crystal  space group  case  method  remark  result
GdCo₂Ge₂  #139  +1.5% shear strain between [001] and [100]  r2SCAN  doubtful  DOS within ~0.4 eV of E_F 0.495 states/eV per atom; strain energy -5.561 meV atom⁻¹; shearing stress 1.455 GPa
W₄BC  #13  +1.5% biaxial strain in the (100) plane, other dimensions held  CHGNet 0.3.0 (machine-learned potential)  -  strain energy 9.686 meV atom⁻¹; average in-plane stress (tensile positive) 7.725 GPa
Ti₂Cu₆B  #225  -  LDA  -  computed energy band gap 0.0 eV
tetragonal perovskite lead(II) titanate  -  +2.25% shear strain between [110] and [001]  HSE06  doubtful  effective mass of electrons 1.01 mₑ